DFT results

At the rev-vdW-DF2//r2SCAN+rVV10 level, the reaction Cl(g) → Cl(surface) on β-Si$_{3}$N$_{4}$(10$\bar{1}$0) with 13.6 × 10¹⁴ Cl atoms/cm² adsorbed on the previously clean surface (1.32 nm² cell) (remark: not checked against measurements; a rebuilt layer, which a real surface needn't reach) shows a mean energy change of the reaction on going from zero to this coverage of -2.32 eV.